Simulation summary

At the r2SCAN+D3(BJ)-ATM level, TiAgAl2 intermetallic in No. 225 shows an average DOS within approximately ±0.2 eV of the Fermi level of 0.782 states/eV per atom and a Fermi-surface average of v_F of 3.046 10⁵ m/s. According to rVV10, HfIr7 intermetallic in No. 225 has an average DOS within approximately ±0.2 eV of the Fermi level of 0.800 states/eV per atom. At the DFT (LDA) level, the lanthanum iridium gallium nitride LaIrGaN in No. 129 shows an average DOS within approximately ±0.2 eV of the Fermi level of 0.368 states/eV per atom. According to DFT (LDA), SnSTe in No. 186 has an average DOS within approximately ±0.2 eV of the Fermi level of 0.326 states/eV per atom. At the LAK level, NiCu2Zn intermetallic in No. 225 shows an average DOS within approximately ±0.2 eV of the Fermi level of 0.436 states/eV per atom and a Fermi-surface average of v_F of 7.427 10⁵ m/s. According to HSE12, HfRuNiSi2 in I-4m2 has an average DOS within approximately ±0.2 eV of the Fermi level of 0.293 states/eV per atom. According to MS2, MgSc2N in R-3m has an average DOS within approximately ±0.2 eV of the Fermi level of 0.641 states/eV per atom and a Fermi-surface average of v_F of 2.736 10⁵ m/s. According to MS1, TiNbAl2 intermetallic in No. 123 has an average DOS within approximately ±0.2 eV of the Fermi level of 0.578 states/eV per atom and a Fermi-surface average of v_F of 4.837 10⁵ m/s. According to DFT-PBEsol, BaIn4GeSi2 in P4/mmm (on the lattice of BaMg4GeSi2) has an average DOS within approximately ±0.2 eV of the Fermi level of 0.522 states/eV per atom. At the DFT (r2SCAN) level, IrCu2Al intermetallic in No. 139 (lattice fixed to that of NiCu2Al) shows an average DOS within approximately ±0.2 eV of the Fermi level of 0.438 states/eV per atom, a Fermi-surface average of v_F of 5.866 10⁵ m/s, a free-carrier plasma energy averaged over all directions of 6.324 eV, an ω_p (basal plane) of 6.060 eV, a c-axis Drude plasma frequency of 6.821 eV and a bulk resistivity × MFP, directional mean of 8.346 10⁻¹⁶ Ω m². At the r2SCAN+SOC level, Mg2ZnAl intermetallic in No. 194 shows an average DOS within approximately ±0.2 eV of the Fermi level of 0.327 states/eV per atom. According to WC, TaPd5 in Cmmm (+2.4% biaxial strain in the (010) plane, other dimensions held) has an average DOS within approximately ±0.2 eV of the Fermi level of 0.543 states/eV per atom. At the DFT-PBEsol level, the niobium gold carbide Nb2AuC in No. 194 shows an average DOS within approximately ±0.2 eV of the Fermi level of 0.509 states/eV per atom, a modulus of rigidity (Hill average) of 86.48 GPa, a VRH Young's modulus of 228.6 GPa, a second-order elastic constant C11 of 336.7 GPa, a second-order elastic constant C12 of 131.7 GPa and a second-order elastic constant C13 of 161.6 GPa. According to r2SCAN+SOC, MgPd2Zn in Cmmm has an average DOS within approximately ±0.2 eV of the Fermi level of 0.274 states/eV per atom and a Fermi-surface average of v_F of 8.573 10⁵ m/s. At the DFT-PBEsol level, CrGa in Cmcm shows an average DOS within approximately ±0.2 eV of the Fermi level of 0.947 states/eV per atom, a Fermi-surface average of v_F of 2.239 10⁵ m/s, a near-E_F spin polarization of 41.47 % and a highest spin moment of any atom of 0.779 μB. At the DFT-PBEsol level, Ti4WIn3 intermetallic in No. 123 shows an average DOS within approximately ±0.2 eV of the Fermi level of 0.815 states/eV per atom, a modulus of rigidity (Hill average) of 52.94 GPa, a VRH Young's modulus of 138.4 GPa, a second-order elastic constant C11 of 183.8 GPa, a second-order elastic constant C12 of 97.18 GPa and a second-order elastic constant C13 of 100.5 GPa.